formula; symmetry; functional; enthalpy of formation [eV atom⁻¹]
CaMgTaN3; C2, No. 5; PBEsol; -1.24